First-principles data

Compound  Space group  Case  Functional  Remark  Result
Ir(C2H5)(CO)3/Ir(111) adsorption system  -  -  rev-vdW-DF2  a ligand is bound by another atom than usual; some starts fell apart, so it may be short-lived  d_min(Ir_ads-Ir_surf) 2.54 angstrom; nearest-neighbour C_ads–Ir_surf distance 1.96 angstrom; r_max(Ir–C), adsorbate-internal bonds 2.10 angstrom; internal C-C bond length of the adsorbate 1.52 angstrom; r_max(C–O), adsorbate-internal bonds 1.26 angstrom; Ir–O bond length in the adsorbate 2.20 angstrom
the reaction MoO2Cl2* + SiCl3* → MoO2Cl* + SiCl4* on Mo/Si-terminated tetragonal MoSi2(110)  -  -  harmonic transition-state theory on RPBE//rev-vdW-DF2  -  log10 of the forward rate coefficient in s⁻¹ per surface site at 200 °C, for unit coverages of the reactants 6.2; log10 of the forward rate coefficient in s⁻¹ per surface site at 300 °C, for unit coverages of the reactants 7.4; log10 of the forward rate coefficient in s⁻¹ per surface site at 400 °C, for unit coverages of the reactants 8.3; log10 of the reverse rate coefficient in s⁻¹ per surface site at 300 °C, for unit coverages of the reacting species 10.1
gaseous TeBr4  -  name: tellurium tetrabromide  binary-encounter-Bethe (BEB) theory on Hartree-Fock orbitals with an ωB97M-V threshold  not checked against measurements  Maxwell-averaged electron ionisation rate coefficient ⟨σv⟩ at T_e = 2 eV 6.2e-16 m³/s; Maxwell-averaged electron ionisation rate coefficient ⟨σv⟩ at T_e = 3 eV 5.2e-15 m³/s; Maxwell-averaged electron ionisation rate coefficient ⟨σv⟩ at T_e = 5 eV 3.3e-14 m³/s; Maxwell-averaged electron ionisation rate coefficient ⟨σv⟩ at T_e = 10 eV 1.6e-13 m³/s
zinc-blende AlP  -  point defect Ge_P, charge -1, no free-carrier scattering, 1e20 defects/cm³  r2SCAN + T-matrix and Boltzmann transport  this method missed its lab check on dopants that give free carriers; the defect's scattering is probably a little low  loss of lattice thermal conductivity (LTC) at room temperature 45 %; 300 K thermal resistivity rise due to defects 7.8 m K/kW
unimolecular decomposition Si(O)H2⁻ → O + SiH2⁻ in vacuum  -  -  ωB97M-V//ωB97X-D3(BJ)  not checked against measurements  dissociation energy at 0 K 5.95 eV
bare TiN(100) surface  -  tricarbonyl(1,3-cyclohexadiene)ruthenium adsorbed on a full inhibitor layer of bis(dimethylamino)dimethylsilane (bound by SiMe2(NMe2)2 → SiC4H12N* + C2H6N*; 1.1 per nm²), 1.78 nm² cell, gas at 10 Pa  transition-state theory on r2SCAN+rVV10  not checked against measurements; with estimated vibrations  lg θ_eq for molecular adsorption at 250 °C, with no reactions considered -6.1
interstitial H in amorphous In-Ga-Zn-O with an In:Ga:Zn atomic ratio of 5:1:3  -  168-atom sample no. 5, Fermi level at the conduction band minimum, against ½H2  DFT-HSE06  a learned potential made the glass; not checked against measurements; the trap may ionise in a larger cell  formation energy of the charge -1 defect at its most stable site as an OH group with two electrons trapped alongside 0.37 eV
one Ta atom on free-standing monolayer 1H-WSe2 with two neighbouring Se vacancies in the upper face  -  -  rev-vdW-DF2 on r2SCAN+rVV10 geometries  not checked against measurements; from below, a trap on the path costs more to leave; assumes that the spin changes freely; this method shows no barrier at that structure  crossing barrier from the lower face to the upper face, with the landed adatom as initial state -0.06 eV
Ag  Fm-3m, No. 225  La_Ag at the ISF on the (111) plane  RPBE on rescaled r2SCAN geometries (VASP)  not checked against measurements  segregation energy at the site closest to the fault plane (negative = bound) -0.028 eV
monoclinic ZrO2  -  point defect Cu_i  DD-RSH-CAM  -  nearest-neighbour Cu–O distance, charge state +3 1.78 angstrom; nearest-neighbour Cu–O distance, charge state +2 1.88 angstrom; nearest-neighbour Cu–O distance, charge state +1 1.93 angstrom; nearest-neighbour Cu–O distance, charge state -1 1.95 angstrom
amorphous SiO2 surface with an OH density of 4.1 nm⁻²  -  inhibitor layer of (dimethylamino)dimethyl(octyl)silane (bound by SiMe2(nOct)(NMe2) + H* → SiC10H23* + C2H7N), 1.45 nm² cell, 0.7 molecules per nm²  r2SCAN+rVV10  one patch of a glass that a learned potential made; the slab has a lower form  mean Si-O bond length to the surface 1.67 angstrom; average total Bader charge of the largest chemisorbed fragment of a molecule 0.90 e; change in cell dipole moment relative to the uninhibited surface, positive with the positive end outward 0.10 e Å
gaseous MoCl5(NMe3)  -  -  PBE0-D3(BJ)  -  permanent dipole moment 5.37 D; HOMO level -7.26 eV; calculated HOMO-LUMO energy gap 2.45 eV; zero-point energy (ZPE) 344.8 kJ mol⁻¹; S°_298 522 J/(mol K); wavenumber of the strongest IR-active mode in the harmonic approximation 395 cm⁻¹
the reaction BHF* → BF* + H* on Mo(321)  -  -  harmonic transition-state theory on rev-vdW-DF2  this method missed its lab check on barriers  lg(k_fwd/s⁻¹) at 200 °C 12.0; lg(k_fwd/s⁻¹) at 300 °C 12.2; lg(k_fwd/s⁻¹) at 400 °C 12.3; log10 of the reverse rate coefficient in s⁻¹ per surface site at 300 °C, for unit coverages of the reacting species 8.1
the gas-phase reaction Zr(N(CH3)2)4 → Zr(N(CH3)2)3 + N(CH3)2  -  -  PBE0-D3(BJ)  not checked against measurements  reaction enthalpy at 298 K 350.6 kJ mol⁻¹; Δ_rS(298 K, 1 bar) 169 J/(mol K)
freestanding (110)-oriented monoclinic HfO2 (P21/c) thin film with a thickness of 8 cation layers  -  2×1 cell, bare  r2SCAN+rVV10  not checked against measurements  E_surf (mean of both faces) 1.90 J m-2; energy above the bulk monoclinic (P21/c) polymorph 561.5 meV per cation; absolute vacuum-level difference between the two surfaces 0.00 eV
4H-SiC  P63mc, No. 186  O_i-F_C complex, 4H polytype, charge 0, spin 1/2, on the quasi-cubic site of C, about Cs symmetry, nucleus: F with 2 Si at 1.77 Å, part of the defect, 1.77 Å from the atom with the most spin  PBEsol on HSE06 geometries  probably depends on the cell's size  Voronoi spin population of the atom 0.019 electrons
bare TiSi2 (C54) (001)  -  reaction Mo(MeCp)(CO)2(NO) → O* + C8H7MoNO2* (Mo(MeCp)(CO)2(NO) = dicarbonyl(methylcyclopentadienyl)(nitrosyl)molybdenum), 1.57 nm² cell  rev-vdW-DF2//r2SCAN+rVV10  r2SCAN+rVV10 missed its lab check on barriers; other bonds change too; the slab has a lower form  E_TS − E(separated reactants) -4.08 eV
amorphous oxide with a metal composition of In:Ga:Zn = 1:4:1  -  Ga atom (neighbours O at 1.79, 1.83 and 1.89 Å; H at 1.65 Å; nearest metal Ga at 3.17 Å; 1.65 Å from the defect) at an O vacancy holding one H (charge 0; as H on metal; the missing O was bonded to 2 Ga and 1 Zn; nearest metals Ga at 1.7 Å, Ga at 2.0 Å, Zn at 2.2 Å, Ga at 3.3 Å and Ga at 3.3 Å)  HSE06 on r2SCAN geometries  a learned potential made the glass; it may ionize in a larger cell; this form is never the stable one in HSE06  s contribution to the local spin moment in the PAW sphere 0.038 electrons; n_p↑ − n_p↓ within the atomic PAW sphere 0.054 electrons; d-orbital spin population in the atom's PAW sphere 0.009 electrons
surface reaction Al(N(CH3)2)(CH3)(ads) → Al(CH3)(ads) + N(CH3)2(ads) on the Al termination of Al3Ti(110)  -  -  RPBE//rev-vdW-DF2  this method puts whole depositions too far uphill  surface reaction energy ΔE, each adsorbate in its own cell 0.17 eV
AlMe2Cl adsorbed on bare wurtzite ZnO(10-10)  -  coverage 0.75 per nm², intact  HSE06-D3//r2SCAN+rVV10  not checked against measurements; counts from the monomer, though the vapour can be largely dimers; at best metastable, as a reacted form is lower in r2SCAN+rVV10  adsorption energy, defined as E(adsorbate/surface) − E(surface) − E(free adsorbate) -2.99 eV
reaction CoCp(CO)* → Co(CO)* + (Cp)* on Si-terminated CoSi2(111)  -  -  harmonic transition-state theory on RPBE//rev-vdW-DF2  -  lg(k_fwd/s⁻¹) at 200 °C 12.1; lg(k_fwd/s⁻¹) at 300 °C 12.3; lg(k_fwd/s⁻¹) at 400 °C 12.5; log10 of the reverse rate coefficient in s⁻¹ per surface site at 300 °C, for unit coverages of the reacting species 8.0
the gas-phase reaction SiF2Cl2 → SiF2Cl + Cl  -  -  PBE0-D3(BJ)  -  bond dissociation enthalpy at 298 K 468.2 kJ mol⁻¹; entropy change of the reaction at 298 K and 1 bar 147 J/(mol K)
the gas-phase dissociative electron attachment e⁻ + RuOCl → RuCl + O⁻  -  -  r2SCAN-D4//ωB97X-D3(BJ)  not checked against measurements; a ground state's spin is unsure  thermochemical threshold E_th(0 K) 3.71 eV
gas-phase reaction Ni(dmap)2 + H2O → Ni(OH)(dmap) + Hdmap  -  dmap: 1-dimethylamino-2-propoxo  PBE0-D3(BJ)  not checked against measurements; the saddle lies below the separated products; a ground state's spin is unsure; the products need a change of spin; the barrier from the reactants' complex may be much higher  Δ‡H (one step, 298 K, from separated reactants) 21.4 kJ mol⁻¹; entropy of the transition state relative to the separated reactants at 298 K and 1 bar, single step -150 J/(mol K)